Relaxed structures from a DFT study of Se on S's site next to Se on S's site in MoS2 (P63/mmc); 2H polytype, at the measured lattice

They can include metastable forms, forms that only their symmetry keeps from distorting, and reference structures, such as a clean host or a free molecule. Many lattices were held, and may come from another functional. Learned potentials proposed many of the starting structures, and made any amorphous part.

A supercell with the defect (40 Mo, 78 S and 2 Se atoms), relaxed in r2SCAN:
120
Lattice="12.676 0 0 1.5845 -2.7444 -12.324 1.5845 13.7222 0" pbc="T T T"
Se 3.167 -1.827 -10.921
S 6.353 -1.827 -10.799
S 9.505 -1.829 -10.8
S 12.657 -1.828 -10.798
S 4.76 0.934 -10.798
S 7.924 0.921 -10.798
S 11.087 0.92 -10.798
S 14.25 0.934 -10.798
S 3.166 3.664 -10.798
S 6.339 3.668 -10.799
S 9.506 3.664 -10.799
S 12.67 3.667 -10.8
S 4.752 6.402 -10.798
S 7.926 6.403 -10.8
S 11.089 6.408 -10.8
S 14.254 6.402 -10.8
S 3.158 9.134 -10.798
S 6.346 9.134 -10.798
S 9.507 9.15 -10.799
S 12.673 9.149 -10.799
Mo 1.546 -0.89 -9.243
Mo 4.788 -0.89 -9.243
Mo 7.929 -0.911 -9.243
Mo 11.082 -0.911 -9.243
Mo 3.167 1.838 -9.243
Mo 6.342 1.842 -9.243
Mo 9.506 1.836 -9.243
Mo 12.668 1.842 -9.243
Mo 4.752 4.576 -9.243
Mo 7.924 4.578 -9.243
Mo 11.088 4.58 -9.243
Mo 14.256 4.577 -9.243
Mo 3.162 7.311 -9.243
Mo 6.342 7.311 -9.243
Mo 9.507 7.321 -9.243
Mo 12.672 7.32 -9.243
Mo 4.752 10.022 -9.243
Mo 7.925 10.063 -9.243
Mo 11.09 10.065 -9.243
Mo 14.254 10.062 -9.243
S 1.573 0.935 -7.688
S 4.76 0.935 -7.688
S 7.924 0.921 -7.688
S 11.086 0.921 -7.688
S 3.166 3.664 -7.688
S 6.339 3.668 -7.687
S 9.506 3.664 -7.687
S 12.67 3.668 -7.687
S 4.752 6.402 -7.688
S 7.926 6.404 -7.687
S 11.089 6.408 -7.687
S 14.254 6.402 -7.687
S 3.157 9.134 -7.688
S 6.346 9.135 -7.688
S 12.672 9.149 -7.688
S 9.507 9.15 -7.688
S 7.938 11.895 -7.688
S 11.09 11.894 -7.686
S 14.242 11.895 -7.688
Se 4.752 11.895 -7.564
S 1.582 -0.915 -4.633
S 4.758 -0.916 -4.633
S 7.923 -0.917 -4.635
S 11.091 -0.918 -4.637
S 3.169 1.828 -4.636
S 6.339 1.828 -4.637
S 9.506 1.828 -4.637
S 12.676 1.828 -4.637
S 1.585 4.574 -4.638
S 4.754 4.574 -4.637
S 7.923 4.573 -4.636
S 11.091 4.573 -4.637
S 3.17 7.317 -4.636
S 6.339 7.317 -4.635
S 9.507 7.317 -4.636
S 12.676 7.317 -4.636
S 4.754 10.057 -4.633
S 7.923 10.061 -4.635
S 11.091 10.061 -4.635
S 14.26 10.06 -4.636
Mo 1.585 0.915 -3.08
Mo 4.755 0.914 -3.081
Mo 7.923 0.913 -3.081
Mo 11.091 0.913 -3.083
Mo 3.17 3.66 -3.083
Mo 6.339 3.658 -3.082
Mo 9.507 3.658 -3.082
Mo 12.676 3.659 -3.083
Mo 1.585 6.403 -3.081
Mo 4.754 6.403 -3.081
Mo 7.923 6.402 -3.081
Mo 11.092 6.402 -3.081
Mo 3.168 9.146 -3.08
Mo 6.34 9.146 -3.079
Mo 9.508 9.146 -3.08
Mo 12.676 9.146 -3.081
Mo 4.755 11.89 -3.082
Mo 7.924 11.89 -3.079
Mo 11.091 11.891 -3.081
Mo 14.259 11.89 -3.081
S 3.172 1.831 -1.529
S 6.339 1.829 -1.526
S 9.507 1.828 -1.527
S 12.673 1.831 -1.53
S 1.584 4.573 -1.527
S 4.754 4.573 -1.527
S 7.923 4.572 -1.526
S 11.092 4.573 -1.527
S 3.169 7.317 -1.525
S 6.339 7.316 -1.525
S 9.508 7.317 -1.526
S 12.676 7.317 -1.526
S 1.584 10.061 -1.525
S 4.754 10.061 -1.526
S 7.924 10.061 -1.524
S 11.092 10.061 -1.525
S 3.169 12.803 -1.529
S 6.339 12.806 -1.526
S 9.508 12.806 -1.525
S 12.675 12.806 -1.526
